SrRh2P2 in P3221 by GGA-PBEsol → incompressibility 128 GPa